First-principles data

MGGAC gives BaCaHg2Bi4 (Imma, no. 74) a calculated band gap of 0.00 eV.